Simulation summary

When hexagonal NaBi4O6I (space group P6/mmm, hexagonal) is calculated with DFT (PBE) (remark: doubtful), the directionally averaged hole effective mass (harmonic mean) is 1.481 m₀.

When a (100) slab of argutite (GeO2) (11.1 Å film) is calculated with DFT (PBEsol), the conduction band minimum below the vacuum level is 6.29 eV.

When AgCuCl2 (space group P3m1) is calculated with DFT (PBE), the cell parameter a is 3.938 Å, the unit-cell edge length c is 6.911 Å, the density is 4.334 g cm⁻³, the mean nearest-neighbour (NN) spacing is 2.392 Å and the closest atom–atom distance is 2.312 Å.

We ran PBE+D4 on the (010) surface of In3Al2NAs4 (space group R3m) (6.0 Å film) and found that its calculated electronic band gap is 0.45 eV.